- M-phase (P21/c) HfO2 (-111) film with 6 layers of metal ions and vacuum on both sides, bare, doped with 1 Zr for Hf per 44 Å² cell, dopants in the middle layers: one-shot HSE06 on r2SCAN+rVV10 orbitals and geometries (remark: not checked against measurements) solution energy (taking up monoclinic ZrO2 and giving off monoclinic HfO2) 0.001 eV per Zr